First-principles data

* amorphous SiO2 with 4.1 OH per nm², reaction O-H* + SiH3(NiPr2) → O-SiH2(NiPr2)* + H2 (first ligand exchange), 1.45 nm² cell: RPBE//r2SCAN+rVV10 (remark: r2SCAN+rVV10 missed its lab check on barriers; one patch of a glass that a learned potential made) Ea (from the adsorbed state) 1.42 eV